Calculated properties

r²SCAN+U+rVV10 run on monoclinic Mg4VO5 in C2/m finished: ΔH_f = -2.9 eV per atom
r2SCAN run on K2NaFeO3 in Cmme, (111) surface finished: γ_surf = 0.6 J m-2
r2SCAN run on Fe3Pd13 in P4/mmm finished: mean atomic volume = 15 Å3/atom
HSE06 run on rhombohedral HoSbTe3 in R-3m (remark: 4f levels left out) finished: calculated band gap = 1.1 eV